Calculated properties

Q: What does r²SCAN give for rhombohedral RbYO2 [#166]?
A: The ρ is 5.02 g cm⁻³, the E_compound − E_competing phases is -115 meV/atom and the cohesive energy is 5.59 eV per atom.

Task: estimate the r²SCAN+rVV10 result for BaCdTe2 [I4/mcm].
Answer: ρ 6.34 g cm⁻³, E_compound − E_competing phases 26 meV/atom and cohesive energy 3.44 eV per atom

Q: What does r²SCAN give for PtN2 [Pa-3]?
A: The ρ is 13.23 g cm⁻³, the E_compound − E_competing phases is 359 meV/atom and the cohesive energy is 4.74 eV per atom.

Q: What does r²SCAN+rVV10 give for orthorhombic BaYCuTe3 [#63]?
A: The ρ is 6.03 g cm⁻³, the E_compound − E_competing phases is -35 meV/atom and the cohesive energy is 4.52 eV per atom.

Task: estimate the r²SCAN result for CsZr27Bi18N18 [P3m1].
Answer: ρ 7.44 g cm⁻³, E_compound − E_competing phases 78 meV/atom, cohesive energy 5.58 eV per atom and electronic density of states at the Fermi level N(E_F) 0.35 per eV per atom

Q: What does r²SCAN give for hexagonal W4Co15 [#176]?
A: The ρ is 12.37 g cm⁻³, the E_compound − E_competing phases is 116 meV/atom, the cohesive energy is 5.29 eV per atom and the electronic density of states at the Fermi level N(E_F) is 0.78 per eV per atom.

Q: What does r²SCAN give for trigonal NaRhS2 [#164]?
A: The ρ is 4.44 g cm⁻³, the E_compound − E_competing phases is -72 meV/atom and the cohesive energy is 4.05 eV per atom.

Task: estimate the r²SCAN+rVV10 result for orthorhombic Ac2Te3 [#62].
Answer: ρ 7.42 g cm⁻³ and cohesive energy 4.96 eV per atom